Calculated properties

## UH2Te in Pmmn, no. 59
r2SCAN meta-GGA results
average QTAIM charge of U: 1.88 e
average QTAIM charge of H: -0.55 e
average QTAIM charge of Te: -0.79 e

## orthorhombic ScPd$_{2}$Si$_{2}$ (scandium palladium silicide) in Cmc2$_{1}$, #36
r2SCAN meta-GGA results
Sc 3d PDOS per atom integrated over occupied states: 1.9
centroid of the occupied Sc 3d PDOS (E$_{F}$ = 0): -2.01 eV
Pd 4d PDOS per atom integrated over occupied states: 9.2
centroid of the occupied Pd 4d PDOS (E$_{F}$ = 0): -4.18 eV
Si 3p PDOS per atom integrated over occupied states: 3.0
centroid of the occupied Si 3p PDOS (E$_{F}$ = 0): -3.89 eV